DFT results

r²SCAN run on Sc4O5 (I4/m), NSP calculation finished: formation energy = -3.5 eV per atom
r2SCAN+rVV10 run on BiFeS3 (Pcca) finished: formation energy = -0.4 eV per atom
HSE run on Li2LaAlO4 (I-42m) finished: formation energy = -2.9 eV per atom
r²SCAN run on YPO4 (P21/c) finished: formation energy = -3.3 eV per atom
r²SCAN run on Sr3Nb2O7 (I4/mmm) finished: formation energy = -3.1 eV per atom
r2SCAN+rVV10 run on Na2BiSbSe4 (P2/m) finished: formation energy = -0.8 eV per atom
r2SCAN+rVV10 run on K2CuP (Cmcm) finished: formation energy = -0.4 eV per atom
r2SCAN+rVV10 run on PtSbI (P-1) finished: formation energy = -0.3 eV per atom